Computed values

Within DFT (r2SCAN), the 4H polytype of SiC (P6₃mc) with nitrogen substituted for 2.08% of its silicon atoms (1.0×10²¹ dopants per cm³) (neutral dopants periodically arranged on hexagonal sites (4 C neighbors, symmetry 3m), undoped lattice constants from r2SCAN, SOC omitted) (remark: not checked against measurements; another form is close in energy, and other methods may prefer it) is found to have a theoretical mean energy of the minority-spin N p level in the gap (above the valence band edge) of 2.23 eV, a theoretical bottom of the minority-spin N p level in the gap (above the valence band edge) of 2.19 eV, a theoretical top of the minority-spin N p level in the gap (above the valence band edge) of 2.28 eV, a filling of the minority-spin N p level in the gap of 0.0 % and a share on N of the minority-spin N p level in the gap of 28 %.
Within HSE06 on r²SCAN geometries, the 4H polytype of SiC (P6₃mc) with nitrogen substituted for 6.25% of its silicon atoms (3.0×10²¹ dopants per cm³) (ordered neutral k-site dopants, 4 C neighbors, undoped-host lattice (r2SCAN), site sym. m, w/o SOC) (remark: not checked against measurements; another form is close in energy, and other methods may prefer it; the valence band edge is ill-defined) is found to have a theoretical mean energy of the minority-spin N p level in the gap (above the valence band edge) of 2.24 eV, a theoretical bottom of the minority-spin N p level in the gap (above the valence band edge) of 2.18 eV, a theoretical top of the minority-spin N p level in the gap (above the valence band edge) of 2.36 eV, a filling of the minority-spin N p level in the gap of 0.0 % and a share on N of the minority-spin N p level in the gap of 40 %.